DFT results

DFT (PBE) predicts that CuAu-ordered InGaP2 (P-4m2) (-1.5% biaxial strain in the (001) plane) has a lowest optical phonon at the zone centre (negative if imaginary) of 79.64 cm⁻¹.
DFT (r2SCAN) gives the potassium magnesium hydride K2MgH4 (I4/mmm) a static permittivity of 7.